Computed values

| Crystal | Space group | System | Method | Remark | Result | experiment |
|---|---|---|---|---|---|---|
| NiPtSi<sub>2</sub> | Pmc2<sub>1</sub>, orthorhombic | - | DFT (r2SCAN) | - | d<sub>max</sub> from Si to its first coordination shell 2.743 Å | - |
| Ge3SiO8 | R-3 | +1.6% uniaxial strain along [1-100] | mBJ | - | directionally averaged hole effective mass (harmonic mean) 1.505 m_e | - |
| ordered MoS<sub>0.25</sub>Se<sub>1.75</sub> | Cm, monoclinic | uniaxial [010] strain of -1.6% | PBE+D3(BJ) | - | directionally averaged hole effective mass (harmonic mean) 0.936 m_e; total energy per atom referenced to zero strain 3.032 meV atom⁻¹; σ (uniaxial, tension positive) -3.073 GPa | - |
| SnInAg<sub>5</sub>Sb | Pmm2, orthorhombic | - | PET-OMAD-S (machine-learned potential) | without LO-TO splitting | maximum zone-center phonon frequency (no LO-TO splitting) 144 1/cm | - |
| ScInGa2O6 | P-3m1 | - | DFT (PBE) | without LO-TO splitting | maximum zone-center phonon frequency (no LO-TO splitting) 641 1/cm | - |
| LiCNi<sub>3</sub> | Pm-3m, cubic | - | DFT (PBE) | without LO-TO splitting | maximum zone-center phonon frequency (no LO-TO splitting) 611 1/cm | - |
| TiZrS3O | Amm2 | - | SevenNet-l3i5 (machine-learned potential) | - | enthalpy of formation -1.6 eV atom⁻¹ | - |
| Cu<sub>2</sub>MnSnSe<sub>4</sub> (copper manganese tin selenide) | Amm2, orthorhombic | - | DFT (PBE) | - | atomic volume 24 A^3/atom | - |
| ordered CdS<sub>0.5</sub>Se<sub>0.5</sub> | P4/mmm, tetragonal | - | DFT (PBEsol) | doubtful | N(E) within ~0.2 eV of E<sub>F</sub> 0.116 states/eV per atom | - |
| O3-ScNaO<sub>2</sub> | - | uniaxial [0001] strain of +2.4% | DFT (PBE) | - | average lateral strain -0.230 % | - |
| ordered Ga<sub>0.5</sub>Al<sub>0.5</sub>N | C2, monoclinic | - | DFT (PBEsol) | - | effective mass of electrons 0.24 m_e | - |
| VLi<sub>7</sub>O<sub>6</sub> | R3, rhombohedral | - | PET-OMat-S (machine-learned potential) | - | lowest optical-branch frequency at the BZ center (negative for an imaginary mode) 177.2 1/cm | - |
| GaCa<sub>2</sub>Ge | Amm2, orthorhombic | - | DFT (PBEsol) | - | atomic volume 25 A^3/atom | - |
| MoW<sub>3</sub>S<sub>2</sub>Se<sub>6</sub> | Pm, monoclinic | - | GLLB-SC | - | theoretical direct band gap 1.550 eV | - |
| cubic cesium lead bromide | - | [110], [001] shear strain component = +5.4% | GW (G0W0 from PBE) | - | theoretical direct band gap 2.409 eV | - |
| Al<sub>7</sub>Pt<sub>4</sub>Co | P2/m, monoclinic | under an applied pressure of 4 GPa | DFT (PBE) | - | a-axis length 5.198 Å; lattice constant b 4.194 Å; unit cell dimension c 9.397 Å; calculated density 8.565 g/cc; mean nearest-neighbour distance 2.464 Å | - |
| ordered Ge<sub>0.375</sub>Si<sub>0.625</sub> | Amm2, orthorhombic | - | DFT (PBEsol) | - | enthalpy of formation 0.0 eV atom⁻¹ | - |
| PbCs<sub>2</sub>GeI<sub>6</sub> | Fm-3m, cubic | +3% (001) biaxial strain | DFT (PBEsol) | - | directionally averaged hole effective mass (harmonic mean) 0.094 m_e; total energy per atom referenced to zero strain 11.21 meV atom⁻¹; direction-averaged in-plane stress σ<sub>ip</sub> (positive for tension) 1.252 GPa | - |
| ZrSi<sub>2</sub>O<sub>6</sub> | C222, orthorhombic | +1.5% (010) biaxial strain | DFT (PBE) | - | d<sub>max</sub> from O to its first coordination shell 1.637 Å; out-of-plane strain ε<sub>⊥</sub> for the (010) orientation -1.818 % | - |
| LuGa3O6 | Cm | - | PBE+D3(BJ) | - | directionally averaged hole effective mass (harmonic mean) 0.972 m_e | - |
| NaBiTi<sub>2</sub>O<sub>6</sub> (sodium bismuth titanate) | R3, rhombohedral | - | DFT (PBEsol) | - | theoretical band-gap energy 2.7 eV | Na0.5Bi0.5TiO3 (alloy, R3c): optical gap = 3.03 eV (ceramic, direct-gap Tauc plot, UV-visible Tauc plot) |
| Al<sub>2</sub>Sc<sub>3</sub>BN<sub>6</sub> | P3m1, trigonal | - | DFT (PBE) | - | atomic volume 12 A^3/atom | - |
| NbTa<sub>3</sub>HfC<sub>5</sub> | Imm2, orthorhombic | - | DFT (PBE) | - | a-axis length 3.187 Å; lattice constant b 4.510 Å; unit cell dimension c 15.94 Å; calculated density 12.67 g/cc; mean nearest-neighbour distance 2.241 Å; shortest Nb nearest-neighbour distance 2.249 Å | - |
| MgS (magnesium sulfide) | P3m1, trigonal | -1% (0001) biaxial strain | DFT (PBE) | - | a-axis length 3.994 Å; unit cell dimension c 26.45 Å; calculated density 2.049 g/cc; mean nearest-neighbour distance 2.454 Å; shortest S nearest-neighbour distance 2.452 Å; d<sub>max</sub> from S to its first coordination shell 2.467 Å | unstrained MgS (NaCl type, Fm-3m): density = 2.66 g/cm³ |